formula  space group  functional  crystallographic density D_x [g/cm3]  signed distance to the hull of all other phases (positive above) [meV per atom]  cohesive energy of the solid [eV per atom]  experiment
hexagonal cesium thorate (Cs₂ThO₃)  P6₃/mcm  r2SCAN+rVV10  6.92  -21  5.49  Cs2ThO3 (cubic): density = 6.349 g/cm³ (theoretical (X-ray) density)